Calculated properties

formula  symmetry  system  theory  remark  result
monoclinic iron tantalum oxide FeTaO4  C2/m  -  r²SCAN  -  formation energy -2.50 eV/atom
InSc3N4  P-6m2  -  r2SCAN+D3(BJ)  -  calculated smallest direct gap 1.752 eV
cubic Cd4TeSe3  P-43m  using the Hg4TeSe3 cell parameters  PBEsol+D3  -  bulk modulus 50 GPa
PbCuH4  P4/mmm  -  MACE-MPA-0 (machine-learned potential)  doubtful: it relaxed to a cell whose proportions differ from the given one's by over 8%  lowest optical phonon at the zone centre (negative if imaginary) -42.88 cm⁻¹
tetragonal SiGe  I-4m2  -  LDA  -  density of states within about 0.2 eV of the Fermi level 0.357 states/eV per atom; mean Fermi velocity 13.38 10⁵ m/s
ZrTi7N4  Amm2  -  PBEsol  -  density of states within about 0.4 eV of the Fermi level 0.537 states/eV per atom
monoclinic hafnium zirconium palladium phosphide HfZrPdP  P2_1/m  -  PBEsol  -  calculated band gap 0.00 eV
trigonal Mn2PdSSe2  P3m1  using the Mn2NiSSe2 cell parameters  PBE  -  calculated band gap 0.00 eV